DFT results

## tetragonal Mo2N3Ti2(100) surface (#139), 10.5-Å-thick slab
r²SCAN results
work function: 3.30 eV

## orthorhombic Al2NiTb (#63)
HSE results
net magnetic moment: 1.58 μB per atom
measured: saturation moment per atom 1.75 μB (MgCuAl2 type, polycrystal, 2 K, in 90 kOe field, magnetization)

## tetragonal Ge2MnNiSr (#119), neutral Mn vacancy defect, 25 atoms per supercell
r²SCAN results
density of states within about 0.4 eV of the Fermi level: 0.487 states/eV per atom
spin polarisation near the Fermi level: 14.81 %
net spin moment of the cell: 12.54 μB
largest spin moment on one atom: 3.619 μB

## orthorhombic Se4SnZr (#31), Ti replacing Zr, 1 in every 4 substituted
rev-vdW-DF2 results
remark: doubtful: it includes the strain energy of another functional's geometry
substitution energy: 0.76 eV

## Cd6Zn2SSe7 (P3m1), neutral S interstitial, 48-atom cell, from the pure elements
LDA results
remark: doubtful: it includes the strain energy of another functional's geometry
formation energy: 0.49 eV

## trigonal Mo3S6Te2W (#156), Fe replacing Mo (site 1 of 3), 1 in every 9 substituted
HISS results
remark: doubtful: the moment doesn't fit the electron count, so bands are partly filled on this k-mesh
theoretical gap between filled and empty levels: 0.000 eV
net spin moment of the cell: 3 μB
largest spin moment on one atom: 3.041 μB

## Au4Cu (I4/mmm), In substituting for Au (next to 8 Au and 4 Cu), 1 in 20
r²SCAN results
substitution energy: -0.32 eV

## Sc5Au4In (P4/mmm), (101) surface, 13.2 Å film
HSE results
density of states within about 0.2 eV of the Fermi level: 0.422 states/eV per atom

## CaZrNb2O8 (I-4m2)
GW (G0W0 from HSE06) results
theoretical band gap: 5.45 eV

## cubic Mn2SbTi (#225)
r²SCAN results
remark: doubtful
density of states within about 0.4 eV of the Fermi level: 0.635 states/eV per atom
spin polarisation near the Fermi level: -34.39 %
largest spin moment on one atom: 2.911 μB

## monoclinic HKSn(010) surface (#11), 6.9-Å-thick slab
HSE results
electron affinity: 1.44 eV

## monoclinic Sc3SiTe5Y2 (#12)
r²SCAN results
volume: 28.7 Å³ per atom

## tetragonal GeHgRb2Se4(100) surface (#82), 7.7-Å-thick slab
LDA results
remark: doubtful: it includes the strain energy of another functional's geometry
surface energy: 0.23 J/m²

## η-carbide-type Cu2OTi4, Ag replacing Ti (6-fold site), 1 in every 16 substituted
HSE results
density of states within about 0.4 eV of the Fermi level: 0.396 states/eV per atom
spin polarisation near the Fermi level: -4.42 %
net spin moment of the cell: 10.3 μB
largest spin moment on one atom: 0.498 μB

## TiV3 (P4/nmm), (100) surface, 4.5 Å film
SevenNet-l3i5 (machine-learned potential) results
surface energy: 2.15 J/m²

## trigonal CGa6Ti10 (#162), Ge replacing Ga, 1 in every 18 substituted
PET-OMAD-S (machine-learned potential) results
substitution energy: -0.80 eV